Computed values

We ran RPBE//r2SCAN+rVV10 on the reaction O-AlEt2* + H2O → O-AlEt(OH)* + C2H6 (co-reactant's ligand exchange; following O-H* + AlEt3 → O-AlEt2* + C2H6; the grafted Al is bonded to two O of the surface) on hydroxylated ZrO2(-111) of the monoclinic phase, with 4.5 bridging OH groups per nm² (slab area 1.33 nm² per cell) (remark: not checked against measurements) and found that its binding energy of the reactant to the surface (negative if bound) is -0.62 eV and its final-state energy with the by-product desorbed, referenced to the isolated reactants (best site found) is -2.34 eV.